YPtAl (space group Pnma, no. 62); derived from Eliashberg theory (on r²SCAN's linear response, with PBEsol's spin-orbit correction); thermodynamic critical magnetic field at 0 K: 1 mT